Simulation summary

[HSE] BaSrScTaO6 (I-4, no. 82): E_form = -3.31 eV per atom
[r²SCAN+rVV10] TaO2Cl (Imm2, no. 44): E_form = -2.65 eV per atom
[r²SCAN+rVV10] sodium lithium silver chloride (NaLiAg2Cl4) (P3m1, no. 156): E_form = -1.37 eV per atom
[r²SCAN+rVV10] coccinite (HgI2): E_form = -0.33 eV per atom; vs measured: formation enthalpy -25.2 kcal/mol (α, 298 K)
[r²SCAN+U] Co3TeO6 (R3): E_form = -1.29 eV per atom
[GGA-PBE] SiBCP (R3m, no. 160): E_form = -0.27 eV per atom
[r²SCAN] lanthanum manganese iron oxide (La3Mn2Fe3O12) (R3, no. 146): E_form = -2.57 eV per atom
[r²SCAN] sodium palladium selenide (Na2PdSe2) (Cmc21, no. 36): E_form = -0.95 eV per atom